First-principles data

[DFT (r2SCAN)] epsilon-cobalt monosilicide: E_form = -0.5 eV atom⁻¹; vs expt.: formation enthalpy -24 kcal/mol (FeSi type)